DFT results

Within SevenNet-l3i5+D3(BJ) (machine-learned potential), BaPbZr2O6 (Imm2) is found to have a volume of 15.0 Å³ per atom.
tetragonal IrB (I4_1md) was studied in BEEF-vdW, where its volume equals 10.8 Å³ per atom.
tetragonal Ru2IrNi2Al5 (P4mm) (+3% uniaxial strain along [100]) was studied in r2SCAN, where its volume equals 12.9 Å³ per atom.
Within LDA, Cs2KRbAu2P2 (Pm) (at 2 GPa) is found to have a volume of 27.7 Å³ per atom.